DFT results

PBE0-D3(BJ) gives the gas-phase reaction Ir(EtCp)(C2H4)2 → Ir(EtCp)(C2H4) + C2H4 a shortest Ir-C distance to the leaving ligand in the reactant of 2.101 Å, a longest Ir-C distance to the leaving ligand in the reactant of 2.104 Å, a total Wiberg-Mayer bond order to the leaving ligand of 1.17, a Bader charge on the leaving ligand in the reactant of -0.21 e and an electronic dissociation energy to unrelaxed fragments of 349 kJ/mol.
PBE0-D3(BJ) gives the gas-phase reaction Ir(hfac)(cod) → Ir(hfac) + cod (cod: 1,5-cyclooctadiene, hfac: hexafluoroacetylacetonato) a shortest Ir-C distance to the leaving ligand in the reactant of 2.086 Å, a longest Ir-C distance to the leaving ligand in the reactant of 2.098 Å, a total Wiberg-Mayer bond order to the leaving ligand of 2.35, a Bader charge on the leaving ligand in the reactant of -0.06 e and an electronic dissociation energy to unrelaxed fragments of 680 kJ/mol.